Calculated properties

crystal, symmetry, theory, bulk modulus K [GPa]
YScAl2O6, R3, SevenNet-l3i5 (machine-learned potential), 175
In2AlGaSn8P4, P-6m2, PET-MAD-S 1.6 (machine-learned potential), 50
Pt6CoNiGe4Si4, Cm, PET-OMat-S (machine-learned potential), 157
YLu3Ni4Sb4, P-43m, PBEsol, 106
HfWN2, P-6m2, PET-OMat-S (machine-learned potential), 307
HfTiN2, Pmmn, PBE, 256
Ga6AsP3Sb2, P1, PET-OMat-S (machine-learned potential), 59
MgCdHgTe3, C222, PET-MAD-S 1.6+D3(BJ) (machine-learned potential), 40
InGa2AlO6, R3, SevenNet-l3i5 (machine-learned potential), 187
Co2TiSnO6, R3, PET-OMat-S (machine-learned potential), 152
Ru2PAs, Pmc21, PBE, 166
MgTiCu2, P4/mmm, PBE, 89